Simulation summary

- orthorhombic Ti2N2FBr (Pmm2): PBE+D3(BJ) length of lattice vector a 3.186 angstrom, unit-cell edge length b 3.939 angstrom, c-axis lattice parameter 7.086 angstrom, ρ 4.158 g/cc, average nearest-neighbour interatomic distance 2.103 angstrom, mean interlayer spacing ⟨d⟩ 7.087 angstrom